{"formula": "MgCdZn2S4", "sg": "No. 82", "xc": "r2SCAN", "cell volume per atom [Å³ per atom]": 21.7}
{"formula": "beta-NaGaO2", "xc": "G0W0 from r2SCAN, before the exciton", "one-shot GW bandgap before subtracting the exciton binding energy [eV]": 5.79}
{"formula": "olivine-type Mg2SnSe4", "xc": "r2SCAN+rVV10", "lattice thermal conductivity along the a axis at 300 K from the Boltzmann transport equation with r2SCAN [W/(m K)]": 1.46, "lattice thermal conductivity along the b axis at 300 K (BTE, r2SCAN) [W/(m K)]": 2.26, "lattice thermal conductivity along the c axis at 300 K (BTE, r2SCAN) [W/(m K)]": 2.79, "Λ50 at 300 K (phonon BTE, r2SCAN) [nm]": 37.7, "isotopically pure average lattice thermal conductivity at 300 K (r2SCAN, BTE) [W/(m K)]": 2.20, "four-phonon (4ph) share of scattering among the phonons responsible for heat transport at 300 K from the Peierls–Boltzmann equation in r2SCAN [%]": 6.0}
{"formula": "GaAlN2", "sg": "No. 156", "case": "temperature: 300, mass of: Ga, mass: 27.0", "xc": "Boltzmann equation in r2SCAN, with Ga's mass set to 27", "κl,avg (300 K, BTE, r2SCAN, mass of one element modified) [W/(m K)]": 277.36, "r2SCAN Boltzmann-transport lattice thermal conductivity κl along the best-conducting direction at 300 K after mass substitution on one element [W/(m K)]": 292.78, "minimum over directions of the lattice thermal conductivity κl at 300 K from r2SCAN Boltzmann transport with mass substitution on one element [W/(m K)]": 246.50, "ratio of maximum to minimum directional lattice thermal conductivity at 300 K from the Boltzmann transport equation with r2SCAN and an altered atomic mass for one element": 1.19, "direction-averaged κL at 300 K without isotope scattering (r2SCAN phonon BTE, modified atomic mass for one element) [W/(m K)]": 287.06, "mean relative phonon linewidth at 300 K (BTE, r2SCAN, one element's mass changed) [%]": 0.20}
{"formula": "OsSi", "sg": "No. 221", "xc": "r2SCAN", "net magnetic moment μ [μB per atom]": 0.00}
{"formula": "MgMnB2O5", "sg": "P-1", "case": "(10-2) surface", "xc": "r2SCAN+U", "surface energy per unit area [J m-2]": 0.51}
{"formula": "CuGeAsS", "sg": "No. 160", "xc": "r2SCAN+rVV10", "calculated density [g/cm^3]": 5.10, "energy relative to the most stable decomposition products [meV atom⁻¹]": -18, "cohesive energy Ec [eV per atom]": 3.84}
{"formula": "ScTaRu2(111) surface", "sg": "No. 225", "xc": "PBEsol", "surface energy per unit area [J m-2]": 2.84}
{"formula": "MnPd6Sb", "sg": "P4/mmm", "xc": "r2SCAN", "remark": "the magnetic order is undecided", "largest atom-resolved magnetic moment [μB]": 4.27, "saturation magnetization [T]": 0.00, "spin polarization ratio at the Fermi energy (absolute value) [%]": 0.00, "energy advantage of parallel spin alignment over the best alternative arrangement [meV per magnetic atom]": -7}
{"formula": "Al2CS", "sg": "No. 122", "xc": "HISS", "calculated Eg (HISS) [eV]": 2.98, "calculated HISS minimum direct gap minus fundamental gap [eV]": 0.00}
{"formula": "CeHf7O16", "sg": "No. 1", "xc": "r2SCAN", "lattice thermal conductivity along the a axis at 300 K from the Boltzmann transport equation with r2SCAN [W/(m K)]": 6.14, "lattice thermal conductivity along the b axis at 300 K (BTE, r2SCAN) [W/(m K)]": 6.20, "lattice thermal conductivity along the c axis at 300 K (BTE, r2SCAN) [W/(m K)]": 5.89, "Λ50 at 300 K (phonon BTE, r2SCAN) [nm]": 54.4, "isotopically pure average lattice thermal conductivity at 300 K (r2SCAN, BTE) [W/(m K)]": 5.91, "four-phonon (4ph) share of scattering among the phonons responsible for heat transport at 300 K from the Peierls–Boltzmann equation in r2SCAN [%]": 3.7}
{"formula": "SrCaYRuO6", "sg": "No. 7", "xc": "HSE06", "calculated bandgap [eV]": 2.48}
{"formula": "TaVB3", "sg": "Cmcm", "xc": "r2SCAN", "bulk modulus B0 [GPa]": 293}
{"formula": "CdZn3S4(110) surface", "sg": "No. 121", "xc": "r2SCAN", "surface energy per unit area [J m-2]": 0.52}
{"formula": "Tl3Sn2Bi4", "sg": "Cccm", "xc": "r2SCAN+rVV10", "calculated density [g/cm^3]": 10.29, "energy relative to the most stable decomposition products [meV atom⁻¹]": 32, "cohesive energy Ec [eV per atom]": 2.67, "N(EF) [per eV per atom]": 0.42}
{"formula": "CdNb2O6", "sg": "Pbcn", "xc": "r2SCAN", "net magnetic moment μ [μB per atom]": 0.00}